With PBEsol, we obtain for CsScSe2 (R-3m) an atomic volume of 28.0 Å^3/atom.

With PBEsol, we obtain for Au2CuPS4 (I-4) an E_form of -0.10 eV/atom.

Calculations on RuIr (P4/mmm) with PET-OMAD-S (machine-learned potential) yield a C44 of 286.2 GPa, a VRH Poisson's ratio of 0.203, a longitudinal wave velocity of the polycrystalline aggregate of 6.205 km s⁻¹, a transverse acoustic velocity vT in polycrystalline form of 3.787 km s⁻¹ and an elastic-constant Debye temperature TD of 520.5 K.

Calculations on AuCsSeTe2 (C2/c) with EV93 (remark: doubtful) yield an ε∞ (isotropic average) of 8.117 and an orientationally averaged refractive index in the long-wavelength limit of 2.849.

Calculations on Al4P2AsSb (I-4) with PET-OMAD-S (machine-learned potential) yield a Voigt–Reuss–Hill shear modulus of 37.46 GPa, a Young's modulus (Voigt–Reuss–Hill average) of 95.25 GPa, a C11 of 103.3 GPa, a C12 of 51.80 GPa, a C13 of 53.00 GPa and a C33 of 102.9 GPa.

With r²SCAN, we obtain for Mg3S3SeZn (R3m) ((11-20) biaxial strain, ε = +0.5%) (remark: without LO-TO splitting) a highest phonon wavenumber at q = 0 (without LO–TO splitting) of 394 cm^-1.

Calculations on CaOsRuO6 (P312) with PBEsol (remark: doubtful) yield an atomic volume of 12.6 Å^3/atom.

Calculations on ordered SnS0.25Se0.75 (R-3m) (uniaxially strained by -3.6% along [1-100]) with PET-OMAD-S (machine-learned potential) yield an atomic volume of 25.4 Å^3/atom.